hybrid DFT (HSE06) gives Zn$_{2}$SSe (space group I$\bar{4}$2d, #122) a calculated E$_{g}$ of 2.7 eV.
DFT (r2SCAN) gives Ga$_{3}$N$_{2}$As (space group P3m1, #156) (-2% (10$\bar{1}$0) biaxial strain) a lowest optical phonon frequency at Γ (imaginary shown as negative) of 41.78 cm-1.
hybrid DFT (HSE06) gives KCdSbBrCl$_{5}$ (space group P1, #1) a calculated E$_{g}$ of 4.2 eV.
DFT (PBEsol) gives FeNiP (space group P$\bar{6}$2m, #189) (+3.6% shear deformation between [11$\bar{2}$0] and [0001]) a lowest optical phonon frequency at Γ (imaginary shown as negative) of 116.8 cm-1.
TM gives Au$_{5}$Cu (space group P4/mmm, #123) a DOS near E$_{F}$ (about ±0.2 eV) of 0.269 states/eV per atom.
DFT (PBEsol) gives RbTaF$_{6}$ (rubidium hexafluorotantalate) (space group Fm$\bar{3}$m, #225) (ε_[111] = +1%, uniaxial) a calculated E$_{g}$ of 6.7 eV.
DFT (r2SCAN) gives BaSeO$_{3}$ (barium selenite) (space group P2$_{1}$/m, #11) a calculated smallest valence-to-conduction band gap at the same k-point of 4.296 eV.
HISS+SOC gives Zr$_{2}$Cu$_{2}$Si$_{2}$AsP (space group P4mm, #99) a DOS near E$_{F}$ (about ±0.2 eV) of 0.098 states/eV per atom.
DFT (PBEsol) gives K$_{2}$N$_{3}$Br (space group P4/mbm, #127) (remark: without LO-TO splitting) a top zone-centre optical mode of 2189 cm-1.
DFT (PBEsol) gives ZrTa$_{5}$Pd$_{2}$Zn$_{4}$ (space group I4/mmm, #139) a DOS near E$_{F}$ (about ±0.4 eV) of 0.812 states/eV per atom and a highest Gamma-point phonon wavenumber of the calculated cell of 221.4 cm-1.
Stillinger-Weber (force field) predicts that Hg8S3Se5 (space group R3m) has a lowest optical phonon frequency at Γ (imaginary shown as negative) of 17.67 cm-1.
DFT (r2SCAN) gives LiMgPtAs (space group F$\bar{4}$3m, #216) a DOS near E$_{F}$ (about ±0.2 eV) of 0.129 states/eV per atom, a G$_{H}$ of 25.71 GPa, an isotropic Young's modulus in the Voigt–Reuss–Hill (VRH) scheme of 71.02 GPa, an elastic stiffness coefficient c$_{11}$ of 108.6 GPa, an elastic stiffness coefficient c$_{12}$ of 95.42 GPa and an elastic stiffness coefficient c$_{44}$ of 57.86 GPa.
rev-vdW-DF2 gives In5N3P2 (space group R3m) a DOS near E$_{F}$ (about ±0.2 eV) of 0.072 states/eV per atom.
hybrid DFT (HSE06) gives Y$_{2}$GaCu$_{3}$O$_{6}$ (space group C2/m, #12) a cell volume per atom of 14 Å³ per atom.
evGW@r2SCAN predicts that InAl$_{7}$N$_{5}$AsP$_{2}$ (space group Pm, #6) (ε_[010] = +1%, uniaxial) has a calculated smallest valence-to-conduction band gap at the same k-point of 0.877 eV.
PET-OMAD-S (machine-learned potential) gives BaAu$_{2}$Al$_{3}$ (space group P6/mmm, #191) a cell volume per atom of 21 Å³ per atom.